DFT results

With r2SCAN ΔSCF, we obtain for a Zn atom (neighbours O at 1.92, 2.12 and 2.13 Å; H at 1.72 Å; nearest metal Zn at 2.97 Å; 1.72 Å from the defect) at an O vacancy holding one H (charge -1; as H on metal; the missing O was bonded to 2 In and 2 Zn; nearest metals In at 1.7 Å, Zn at 1.9 Å, Zn at 2.0 Å, Zn at 2.6 Å and Zn at 3.3 Å) in amorphous In-Ga-Zn oxide (In:Ga:Zn = 1:1:2) (remark: not checked against measurements; a learned potential made the glass; it may ionize in a larger cell; metals trap two of the electrons, and in HSE06 such forms are almost never as stable as charge +1; includes a lasting rearrangement of the glass; without the cell's charged background, about 0.2 eV higher per unit of positive charge) a core-level Zn 2p binding-energy shift (relative to its element's mean in the defect-free film) of -0.14 eV.